DFT results

crystal  case  theory  remark  result
a regular Hf-O bond near the interface of HfSiO4 on Si(001)  1.4 Å into the amorphous HfSiO4 from interface 1, the upper (001) face of Si against HfSiO4, total charge 0, reaction: Hf-O + H2O → Hf-OH + H-O  DFT-r2SCAN  one path at one site in one model; the bonds that change differ from those named; not checked against measurements  forward activation energy 1.74 eV; back-reaction barrier, Eb,rev 0.51 eV; reaction energy, ΔE 1.23 eV
silicon dangling bond with C_2O back-bonds near the interface of a SiO2 layer on 3C-SiC(001)  0.8 Å into the 3C-SiC from interface 1, total charge 0, reaction: Si• + H2 → Si-H + H  DFT-HSE06  one path at one site in one model; may include a change elsewhere in the stack; the reactants have a lower arrangement; this method missed its lab check  forward activation energy 0.69 eV